DFT results

Task: estimate the PBE+D3 result for the Mg$_{2}$CdZnO$_{4}$ (010) surface (Amm2) (thickness t = 4.0 Å) (remark: doubtful: it includes the strain energy of another functional's geometry).
Answer: surface energy 3.1 J/m2

Q: What does DFT (PBEsol) give for the (11-20) surface of Pb2SSe (R-3m) (6.4 Å film)?
A: The surface energy is 0.6 J/m2.

Task: estimate the MACE-MPA-0 (machine-learned potential) result for the BaSrBi (100) surface (Imm2) (thickness t = 10.3 Å).
Answer: surface energy 0.3 J/m2

Q: What does MACE-MPA-0 (machine-learned potential) give for the (100) surface of NbO2 (C2/m) (12.2 Å film)?
A: The surface energy is 1.0 J/m2.